DFT-r2SCAN predicts that CuAl6 (space group I4/mmm) has an electronic DOS in a window of about ±0.4 eV centered on the Fermi energy of 0.325 states/eV per atom. DFT-r2SCAN gives a carbon substitutional on nitrogen (site 1 of 8) in orthorhombic Sc2InAlN4 (space group Pmm2) (dopant: C, 12.5%) a calculated largest gap near E_F of 0.568 eV and a calculated E_gap (HOMO-LUMO) of 0.000 eV. DFT-r2SCAN gives the neutral lithium interstitial in triclinic V5O12 (space group P1) (34-atom supercell) a total magnetization of the cell of 3 μB and a max. atomic spin moment m_s of 0.642 μB. MACE-MPA-0 (machine-learned potential) gives a scandium substitutional on hafnium in cubic HfNiCuIn (space group F-43m) (1 out of 8) a substitution energy E_sub of -0.35 eV. HSEsol predicts that the (10-10) surface plane of trigonal TaTi2C3 (space group P-3m1) (film thickness 10.7 Å) (remark: doubtful: it includes the strain energy of another functional's geometry) has a γ_surf of 4.24 J/m². DFT (LDA) predicts that a neutral vacant silver site in orthorhombic AgCu9 (space group Cmmm) (50-atom supercell) has an electronic DOS in a window of about ±0.4 eV centered on the Fermi energy of 0.285 states/eV per atom. MACE-MPA-0 (machine-learned potential) gives tetragonal NbVNi12In2 (space group I4/mmm) an atomic volume of 12.4 Å³/atom. DFT-PBEsol predicts that a (110) thin film of Ba2MgAu (thickness ≈ 8 Å, indices referred to the ordered cell, Ag substituted for the outermost Au) has an electronic DOS in a window of about ±0.2 eV centered on the Fermi energy of 1.128 states/eV per atom.